DFT results

DFT-r2SCAN run on trigonal Fe5Co4Si3 in P3m1, No. 156 finished: net spin moment = 1.33 μB per atom
r²SCAN+rVV10 run on cubic InCl in Fm-3m, No. 225 finished: net spin moment = 0.00 μB per atom
r²SCAN+rVV10 run on cubic NaIn2GaF6 in Fm-3m, No. 225 finished: net spin moment = 0.00 μB per atom
DFT-PBEsol run on orthorhombic La3HoO4Te2 in Amm2, No. 38 (remark: 4f moments left out) finished: net spin moment = 0.00 μB per atom